Simulation summary

r²SCAN run on AgMo3Te3 (space group No. 176) finished: formation energy = -0.2 eV/atom
r²SCAN run on Y2MnSi2 (space group No. 72) finished: formation energy = -0.6 eV/atom
GGA-PBE run on Cu2B2CS2 (space group No. 87), no spin finished: formation energy = -0.1 eV/atom
GGA-PBE run on V3OsBe3 (space group No. 183) finished: formation energy = -0.2 eV/atom
r2SCAN+U run on CsCr4O8 (space group I4/m) finished: formation energy = -2.1 eV/atom
r2SCAN+U+rVV10 run on MnCrBr4 (space group No. 18) finished: formation energy = -1.1 eV/atom
r²SCAN run on Ni2Ga2O5 (space group C2/m) finished: formation energy = -1.7 eV/atom
r²SCAN run on La3Ni (space group No. 62) finished: formation energy = -0.2 eV/atom [lab value: formation enthalpy = -52.1 kJ/mol, or -0.135 eV/atom]